DFT results

Formula  Case  Method  Remark  Ground-state IAO charge of N [e]
Si(001) with an overlayer of Si3N4  N atom (bonded to 1 H at 1.02 Å and 2 Si at 1.75 to 1.76 Å; 0.5 Å into the Si from the interface) in a stack  HSE06 hybrid DFT  one small model of the interface  -1.00
polar-oriented GaN with Si3N4 overlayers  N atom (bonded to 2 Si at 1.69 Å with an angle of 133°; 1.6 Å into the amorphous Si3N4 from the interface at the N face (000-1) of GaN) in a stack  HSE06 hybrid DFT  one small model of the interface  -1.19
polar-oriented Al0.25Ga0.75N with Si3N4 overlayers  N atom (bonded to 2 Al at 1.88 to 1.90 Å and 2 Ga at 1.97 Å; 1.3 Å into the Al0.25Ga0.75N from the interface at the metal face (0001) of Al0.25Ga0.75N) in a stack  HSE06 hybrid DFT  one small model of the interface  -0.97
SiO2/Si3N4 interface  N atom (bonded to 3 Si at 1.70 to 1.74 Å; 1.1 Å into the amorphous SiO2 from the interface) in a stack  HSE06 hybrid DFT  one small model of the interface  -1.17
a-HfO2 on a-InGaZn4O7  added N atom (bonded to 3 Zn at 1.95 to 2.07 Å and 1 Hf at 2.04 Å; 1.2 Å into the amorphous InGaZn4O7 from the interface) at an O vacancy with 2 N in place of 2 O beside it (charge 0; 1.1 Å into the amorphous InGaZn4O7 from the interface) in a stack  HSE06 hybrid DFT  one small model of the interface; includes a wider rearrangement of the stack  -1.49